DFT results

DFT-r2SCAN gives a Zn atom (bonded to 3 O and 1 H; to 4 O without the defect; 1.98 Å from the defect) at an O vacancy holding one H (charge +1; as H on metal; the missing O was bonded to 2 Ga and 1 Zn; nearest metals Ga at 1.8 Å, Zn at 2.0 Å, Ga at 2.7 Å, Zn at 3.1 Å and Zn at 3.6 Å) in InGaZnO₄ in a low-density amorphous state at 5.24 g/cm³ (remark: such values missed their lab check; a learned potential made the glass) a quadrupole coupling C_Q of ⁶⁷Zn of 36.3 MHz and a field-gradient asymmetry η of 0.54.